Q: What does ωB97X-D3(BJ) give for gaseous ScCl3(SMe2)⁻ (doublet, anion of: trichloro(dimethyl sulfide)scandium)?
A: The maximum bond angle θ(Cl-Sc-S) is 134 deg.